Formula, Case, Functional, Remark, "log10 of the backward rate constant in s⁻¹, including ZPE correction, at 125 °C", "log10 of the backward rate constant in s⁻¹, including ZPE correction, at 400 °C"
Ge-centred dangling bond with Si₂Ge back-bonds near the SiO₂/Si₀.₅Ge₀.₅(001) interface with Si₀.₅Ge₀.₅ at its own relaxed lattice constant, "0.5 Å into the Si0.5Ge0.5 from interface 2, total charge 0, reaction: Ge-H + H2O → Ge-OH + H2", HSE06 + transition-state theory with a kT/h prefactor, one path at one site in one model; the products have a lower arrangement; not checked against measurements, -0.3, 5.3
non-defective Hf–O linkage near the a-HfO₂/a-SiO₂ heterointerface (model 2), "0.9 Å into the amorphous HfO2 from interface 1, total charge 0, reaction: among the atoms of Hf-O + H2, a step that breaks Hf-O and H-H and forms Hf-O, Hf-H, Hf-O and O-H", HISS + transition-state theory with a kT/h prefactor, one path at one site in one model; a more direct path may be much lower; may include a change elsewhere in the stack; the end differs between HSE06 and r2SCAN; not checked against measurements, 6.3, 9.3
Ge dangling bond back-bonded to three Ge atoms near the SiO₂/Ge(001) interface, "1.1 Å into the Ge from interface 2, total charge +1, reaction: Ge-H → bare Ge + H in a nearby bond", r2SCAN + transition-state theory with a kT/h prefactor, "one path at one site in one model; the products have a lower arrangement; a carrier stays in the bands, so the reacting atoms have another charge; not checked against measurements", 6.5, 9.4
near-interface indium dangling bond (backed by two phosphorus atoms and one oxygen atom) in a stack of Al₂O₃ on indium-terminated InP(001), "0.4 Å into the InP from interface 2, the lower cation-terminated (001) face of InP against Al2O3, total charge 0, reaction: In• + NH3 → In-NH2 + H", RPBE + transition-state theory with a kT/h prefactor, "one path at one site in one model; the released atom ends up bonded, not free; not checked against measurements", 4.1, 7.9
"silicon dangling bond with two Si neighbors and one O neighbor, near the interface between Si(001) and Al₂O₃", "0.6 Å into the Si from interface 2, the lower (001) face of Si against Al2O3, total charge 0, reaction: Si• + NH3 → Si-NH2 + H", r2SCAN + transition-state theory with a kT/h prefactor, "one path at one site in one model; the bonds that change differ from those named; the released atom ends up bonded, not free; not checked against measurements", 0.8, 6.0
two-Al-backed O dangling-bond trap near the amorphous Al₂O₃/single-layer MoS₂ interface, "1.7 Å into the amorphous Al2O3 from interface 1, total charge 0, reaction: O-H + H′2 → O-H′ + HH′", r2SCAN+rVV10 + transition-state theory with a kT/h prefactor, "one path at one site in one model; an end point may not be fully relaxed; more than one step, with one saddle converged; not checked against measurements", -0.8, 5.1
threefold-coordinated C atom (Si_3≡C•) near the interface of SiO₂ on polar 4H-SiC faces, "0.8 Å into the 4H-SiC from interface 2, the C face, (000-1), of 4H-SiC against SiO2, total charge 0, reaction: C-H + HCl → C-Cl + H2", RPBE + transition-state theory with a kT/h prefactor, one path at one site in one model; an end point may not be fully relaxed; the products have a lower arrangement; not checked against measurements, -3.0, 3.7
"Si dangling bond with mixed back-bonding (two O, one Si) near SiO₂-covered Si(110)", "1.4 Å into the amorphous SiO2 from interface 1, total charge 0, reaction: among the atoms of Si• + H2S, a step that breaks S-H and forms Si-H", HSE06 + transition-state theory with a kT/h prefactor, one path at one site in one model; a more direct path may be much lower; the products have a lower arrangement; not checked against measurements, 9.7, 11.3